Calculations on Li₃FeN₂ (space group C2/c) with DFT (PBEsol) yield a unit-cell edge length a of 6.623 Å, a b lattice parameter of 9.399 Å and a unit cell dimension c of 4.612 Å.
With DFT (PBE), we obtain for substitutional Se on the P site in Mg₂PBr (space group Cm) ((112̄0) biaxial strain ε_∥ = -3% (ordered-cell indexing), 11.1% Se) a unit-cell edge length a of 7.197 Å, a b lattice parameter of 4.403 Å, a unit cell dimension c of 7.330 Å, a doped-site bond distance d_avg, averaged over the 4 nearest neighbours of 2.598 Å and a volumetric strain based on volume per atom of 0.684 %.
With DFT (PBE), we obtain for NaSc₃HgSb₄ (space group P4̄3m) a unit-cell edge length a of 6.737 Å, a volumetric mass density of 4.591 g/cm³, a mean nearest-neighbour (NN) spacing of 2.913 Å and a mean interatomic distance between antimony and its 5 nearest neighbouring atoms of 2.920 Å.
With DFT (PBE), we obtain for substitutional P on the N site (site 2 of 2) in TaMoN₂ (space group P3̄m1) (x_P = 4.17%) a unit-cell edge length a of 5.842 Å, a unit cell dimension c of 5.803 Å, a doped-site bond distance d_avg, averaged over the 6 nearest neighbours of 2.364 Å and a volumetric strain based on volume per atom of 2.209 %.
With PBE+D3(BJ), we obtain for Hf substituting for Sn in SnMoS4 (space group P-6m2) (under -2% of biaxial strain in the (0001) plane, 1 in 4) a unit-cell edge length a of 3.300 Å, a unit cell dimension c of 12.04 Å, a doped-site bond distance d_avg, averaged over the 6 nearest neighbours of 2.505 Å and a volumetric strain based on volume per atom of 0.628 %.
With DFT (PBE), we obtain for HfSn₂GeO₈ (space group Cmm2) a unit-cell edge length a of 6.706 Å, a b lattice parameter of 6.742 Å and a unit cell dimension c of 6.324 Å.
Calculations on NaCdSb (space group Pnma) with r2SCAN meta-GGA yield a unit-cell edge length a of 7.990 Å, a b lattice parameter of 4.741 Å and a unit cell dimension c of 8.532 Å.
Calculations on TaNb2P3 (space group P-6m2) with DFT (PBE) yield a unit-cell edge length a of 3.327 Å and a unit cell dimension c of 10.02 Å.
Experimentally, ZrAl3 (I4/mmm) has a = 4.01, c = 17.29 Å (ZrAl3 type (D0_23)). With DFT (PBEsol), we obtain for D023 ZrAl₃ a unit-cell edge length a of 3.986 Å and a unit cell dimension c of 17.16 Å.
Calculations on a thin film exposing the (112̄0) face of CaMg (~7 Å slab cut parallel to the {110} planes of the cubic parent structure) with DFT (PBE) yield a unit-cell edge length a of 5.938 Å, a b lattice parameter of 6.415 Å, a mean nearest-neighbour (NN) spacing of 3.313 Å and a height difference Δz between the highest and lowest atoms of 5.801 Å.
With PBE+D3(BJ), we obtain for BiSbSeTe₂ (space group P2₁/m) a unit-cell edge length a of 7.357 Å, a b lattice parameter of 4.243 Å, a unit cell dimension c of 10.15 Å and a β (conventional cell) of 103.9 °.
With DFT (PBE), we obtain for ordered Sn₀.₂₅Si₀.₇₅ (space group R3m) a unit-cell edge length a of 4.072 Å, a unit cell dimension c of 20.06 Å, a volumetric mass density of 3.511 g/cm³, a mean nearest-neighbour (NN) spacing of 2.431 Å and a smallest separation between two non-hydrogen atoms of 2.358 Å.